Hf0.5Zr0.5O2 on SiO2 (both amorphous), O atom (bonded to 2 Si at 1.70 to 1.71 Å and 1 Zr at 2.36 Å; 1.4 Å into the amorphous SiO2 from the interface) in a stack by PBEsol ΔSCF on HSE06 geometries (remark: atoms' shifts narrowly missed their lab check; one small model of the interface; includes this model's interface dipole) -> O 1s core-electron binding energy shift (ΔCEBE), with the a-Hf0.5Zr0.5O2 interior average set to zero 2.18 eV, O 1s XPS shift (initial-state part, referenced to the average peak position inside the amorphous Hf0.5Zr0.5O2 film) 1.12 eV, final-state term of ΔE_B(O 1s) relative to the mean line inside the a-Hf0.5Zr0.5O2 1.06 eV
monoclinic (P21/c) Hf0.5Zr0.5O2 with Sr on 3.12% of the cation sites and compensating vacancies on 1.56% of the O sites, clamped to the polar phase's (001) plane at -2% biaxial strain, in its own lowest orientation, one quasi-random Zr16Hf15SrO63 cell by DFT-r2SCAN (remark: not checked against measurements) -> shortest axis of the pseudocubic unit cell 4.956 angstrom, intermediate pseudocubic lattice constant 5.172 angstrom, longest cell edge in the pseudocubic setting 5.391 angstrom
gaseous ZnBr by PBE0-D3(BJ) -> Zn-Br bond distance, center to ligand 2.284 angstrom, IAO net atomic charge on the central zinc atom 0.72 e, central-atom Zn charge from Bader charge analysis 0.52 e
gaseous HfClF3 by ωB97X-D3(BJ) -> μ 0.05 D
the gas-phase dissociation SnH3Cl⁻ → SnH3 + Cl⁻ by ωB97M-V//ωB97X-D3(BJ) (remark: not checked against measurements) -> energy of dissociation at 0 K 0.92 eV
monoclinic HfO2 in P21/c, interstitial Ru, charge +3, spin 1/2, about Ci symmetry, nucleus: O with 1 Ru at 1.98 Å and 3 Hf at 2.19 to 2.22 Å, 1.98 Å from the atom with the most spin, mean of 2 alike by PBEsol on HSE06 geometries -> ¹⁷O Fermi contact term -3.14 MHz, ¹⁷O anisotropic hfi parameter (A∥ − a)/2 -12.8 MHz, ¹⁷O quadrupole coupling constant -3.57 MHz, net spin within the atom's Voronoi cell 0.082 electrons
B3-type Al0.67Sc0.33N:Si with cation-site occupancies of 18.8% Si and 6.25% compensating vacancies, stress-free, one quasi-random Al20Sc16Si9N48 cell by HSE06 on r2SCAN+rVV10 geometries (remark: not checked against measurements) -> relative energy (wurtzite phase = 0) 95.1 meV per formula unit
an isolated pair of neutral Kr and Hf atoms, lowest electronic state found by scalar-relativistic r2SCAN -> highest occupied one-electron energy level at an internuclear separation of 0.8 Å -3.93 eV, highest occupied one-electron energy level at an internuclear separation of 0.9 Å -4.14 eV, highest occupied one-electron energy level at an internuclear separation of 1 Å -4.34 eV, highest occupied one-electron energy level at an internuclear separation of 1.1 Å -4.07 eV, highest occupied one-electron energy level at an internuclear separation of 1.2 Å -4.15 eV, highest occupied one-electron energy level at an internuclear separation of 1.3 Å -3.75 eV
amorphous mixed oxide of indium, gallium and zinc in the atomic proportions 1:1:2, Ga atom (with a share of the trapped electrons; neighbours O at 1.85, 1.90 and 1.93 Å; nearest metal Ga at 2.47 Å; 1.4 Å from the defect) at an O vacancy (charge 0; the missing O was bonded to 2 Ga and 1 Zn; nearest metals Ga at 1.4 Å, Ga at 1.4 Å, Zn at 2.1 Å, In at 3.1 Å and Zn at 3.2 Å) by DFT-r2SCAN (remark: not checked against measurements; a learned potential made the glass; with the core hole its sign may differ) -> Ga 1s binding energy shift in the initial-state approximation, relative to the Ga mean in the pristine film 0.09 eV, initial-state gallium 1s core-electron binding energy minus that of the same atom without the defect 0.38 eV
bimolecular gas-phase addition step SiH2Cl2 + RuO4 → RuO3(SiH2ClO)Cl by transition-state theory with Eckart tunneling on PBE0-D3(BJ)//ωB97X-D3(BJ) (remark: not checked against measurements; may be far slower at low pressure) -> log10 rate constant (cm3 molecule-1 s-1, 100 °C, high-P limit) -29.6, log10 rate constant (cm3 molecule-1 s-1, 200 °C, high-P limit) -26.3, log10 rate constant (cm3 molecule-1 s-1, 300 °C, high-P limit) -24.1, log10 rate constant (cm3 molecule-1 s-1, 400 °C, high-P limit) -22.5
the aqueous equilibrium [GaF(H2O)5]²⁺ + F⁻ ⇌ [GaF2(H2O)4]⁺ + H2O by ωB97M-V/C-PCM//B3LYP-D4 with no outer waters (remark: the same calculation in ωB97M-V/SMD missed its lab check) -> log stability constant (log₁₀ K) at 25 °C 28.4
H loss from cyclo[C(CH2CH3)CHCH(O)CHCH]* to the surface, giving cyclo[C(CHCH3)CHCH(O)CHCH]* + H*, on Ru(10-11) by rev-vdW-DF2 (remark: this method missed its lab check) -> E_TS − E_IS, with the adsorbed reactant as initial state 0.08 eV
Al-doped HfO2/SiO2 on Si(001), Si atom (bonded to 3 Si at 2.35 to 2.39 Å; 0.0 Å from the defect's centre; 0.3 Å into the Si from the Si/SiO2 interface at the channel's upper face) at a Si dangling bond (backed by three Si) (charge -1; 0.3 Å into the Si from the Si/SiO2 interface at the channel's upper face) in a stack by HSE06 ΔSCF (remark: atoms' shifts narrowly missed their lab check; one small model of the interface; the frozen core made Si's shifts 12% too large in test molecules) -> Si 2p core-level shift relative to the same atom in the defect-free structure -1.46 eV
bare Cu(111) slab, intact adsorbed InMe3, coverage 1.14 per nm² by r2SCAN on r2SCAN+rVV10 geometries (remark: at best metastable, as a reacted form is lower) -> electron work function (EWF) with adsorbate 4.72 eV
reaction HF* + O* → OH* + F* on Mo(110) by RPBE//rev-vdW-DF2 -> E_a relative to separately adsorbed reactants 0.08 eV
Si in Fd-3m, no. 227, in shear on (001) along [100], other stresses relaxed by DFT-r2SCAN -> ΔV/V_0 at shear strain γ = 1.4% 0.0 %, ΔV/V_0 at shear strain γ = 3.5% 0.0 %, ΔV/V_0 at shear strain γ = 7% 0.0 %, ΔV/V_0 at shear strain γ = 10.5% -0.1 %, ΔV/V_0 at shear strain γ = 14% -0.3 %, ΔV/V_0 at shear strain γ = 17.5% -0.8 %